DFT results

According to r2SCAN ΔSCF, N on O's site next to Y on La's site in hexagonal La2O3 (P-3m1) (charge -1, on the O site with 6 La at 2.73 Å, atom: O with 1 Y at 2.35 Å and 3 La at 2.35 Å, 2.3 Å from the defect) (remark: such values missed their lab check) has an oxygen 1s core-electron binding energy minus its value at the same site in the defect-free lattice of -0.11 eV, an O 1s XPS chemical shift vs. the mean of all oxygen sites in the defect-free crystal of 0.02 eV, an O 1s initial-state CLS vs. the equivalent site in defect-free bulk of -0.17 eV and a screening contribution to the O 1s binding-energy shift with respect to the corresponding site in the pristine crystal of 0.06 eV.